Calculated properties

## a free-standing (011) film of 8 cation layers cut from polar orthorhombic (Pca21) Hf0.5Zr0.5O2, polar axis c, Hf and Zr in alternate planes, with 3 HF taken up on each face per 37 Å² cell
LDA on r2SCAN+rVV10 geometries results
remark: not checked against measurements; includes the effect of the field from its faces' net charge
surface excess energy per unit area relative to the parent crystal and gaseous HF at 0 K, averaged over both sides: -0.929 J m⁻²
E_rel w.r.t. monoclinic P21/c bulk and HF(g) at 0 K: -228.5 meV per cation

## a free-standing (111) film of 5 cation layers cut from polar orthorhombic (Pca21) HfO2, polar axis c, with 1 × (O added as a peroxide) on each face per 45 Å² cell
PBEsol on r2SCAN+rVV10 geometries results
remark: not checked against measurements; includes the effect of the field from its faces' net charge
surface excess energy per unit area relative to the parent crystal and gaseous O2 at 0 K, averaged over both sides: 1.446 J m⁻²
E_rel w.r.t. monoclinic P21/c bulk and O2(g) at 0 K: 465.5 meV per cation
E_ads per O bound as peroxide (vs. bare film + O2, negative if favorable): 0.068 eV

## isolated slab with 8 metal-atom layers built from bulk ferroelectric Pca21 ZrO2 in the (111) orientation, polar axis c, with 4 × (O replaced by 2 F) on each face per 46 Å² cell
r2SCAN on r2SCAN+rVV10 geometries results
remark: not checked against measurements; includes the effect of the field from its faces' net charge
surface excess energy per unit area, averaged over the top and bottom surfaces and referenced to the crystal and free HF and H2O at 0 K: -1.021 J m⁻²
E_rel w.r.t. bulk monoclinic P21/c, HF(g) and H2O(g) at 0 K: -132.4 meV per cation
oxygen-to-fluorine substitution energy of the bare film per O replaced by 2 F (reactant HF, byproduct H2O, negative if favorable): -1.752 eV